lithium aluminum nitride (Li3AlN2) in Ia-3 (absolute temperature 600 K) was studied in r²SCAN, where its lattice thermal conductivity equals 6.2 W/(m K), its isotopically pure lattice thermal conductivity equals 6.3 W/(m K), its lattice thermal conductivity in 100 nm grains equals 5.4 W/(m K), its lattice thermal diffusivity equals 1.5 mm²/s, its isochoric heat capacity equals 4.23 MJ/(m³ K) and its heat capacity weighted anharmonic linewidth percent of frequency equals 3.1.
Within r²SCAN, CaMg2TeO6 in R3 (absolute temperature 300 K) is found to have a lattice thermal conductivity of 6.9 W/(m K), an isotopically pure lattice thermal conductivity of 6.9 W/(m K), a lattice thermal conductivity in 100 nm grains of 4.5 W/(m K), a lattice thermal diffusivity of 2.6 mm²/s, an isochoric heat capacity of 2.64 MJ/(m³ K) and a heat capacity weighted anharmonic linewidth percent of frequency of 1.8.
Within r²SCAN, Er2Sn2O7 pyrochlore (absolute temperature 300 K) is found to have a lattice thermal conductivity of 3.0 W/(m K), an isotopically pure lattice thermal conductivity of 3.0 W/(m K), a lattice thermal conductivity in 100 nm grains of 2.1 W/(m K), a lattice thermal diffusivity of 1.2 mm²/s, an isochoric heat capacity of 2.57 MJ/(m³ K) and a heat capacity weighted anharmonic linewidth percent of frequency of 4.6.
barium magnesium copper phosphide (Ba2Mg2CuP3) in P6_3/mmc (absolute temperature 300 K) was studied in r²SCAN, where its lattice thermal conductivity (a) equals 3.0 W/(m K), its lattice thermal conductivity (b) equals 3.0 W/(m K) and its lattice thermal conductivity (c) equals 2.4 W/(m K).
Within r²SCAN+rVV10, LaY2ScSe6 in R3 (at 300 K) is found to have a lattice thermal conductivity of 1.6 W/(m K), an isotopically pure lattice thermal conductivity of 1.7 W/(m K), a lattice thermal conductivity in 100 nm grains of 1.1 W/(m K), a lattice thermal diffusivity of 1.2 mm²/s, an isochoric heat capacity of 1.40 MJ/(m³ K) and a heat capacity weighted anharmonic linewidth percent of frequency of 2.5.
thortveitite-type Tm2Si2O7 (absolute temperature 600 K) was studied in r²SCAN, where its lattice thermal conductivity equals 4.3 W/(m K), its isotopically pure lattice thermal conductivity equals 4.3 W/(m K), its lattice thermal conductivity in 100 nm grains equals 3.1 W/(m K), its lattice thermal diffusivity equals 1.5 mm²/s, its isochoric heat capacity equals 2.91 MJ/(m³ K) and its heat capacity weighted anharmonic linewidth percent of frequency equals 3.8.
Within r²SCAN, copper cobalt platinum sulfide (CuCoPtS4) in Imma (absolute temperature 600 K) is found to have a lattice thermal conductivity of 9.2 W/(m K), an isotopically pure lattice thermal conductivity of 9.2 W/(m K), a lattice thermal conductivity in 100 nm grains of 5.0 W/(m K), a lattice thermal diffusivity of 3.8 mm²/s, an isochoric heat capacity of 2.44 MJ/(m³ K) and a heat capacity weighted anharmonic linewidth percent of frequency of 1.6.
Within r²SCAN, lutetium yttrium oxide (LuY15O24) in C2 (absolute temperature 300 K) is found to have a lattice thermal conductivity (a) of 10 W/(m K), a lattice thermal conductivity (b) of 11 W/(m K) and a lattice thermal conductivity (c) of 11 W/(m K).